Simulation summary

1. amorphous SiO2 surface bearing 4.1 OH groups per nm², reaction [C3H8Si]H* + RuO4 → [C3H8Si]ORuO2(OH)* at a full inhibitor layer of (dimethylamino)trimethylsilane (bound by SiMe3(NMe2) + H* → SiC3H9* + C2H7N; 2.8 per nm²), less one molecule per cell,, 1.45 nm² cell: r2SCAN+rVV10 (remark: one patch of a glass that a learned potential made; the slab has a lower form) d_TS(H–O), reacting atoms 1.18 Å, d_TS(C–O), reacting atoms 2.26 Å, d_TS(C–H), reacting atoms 1.39 Å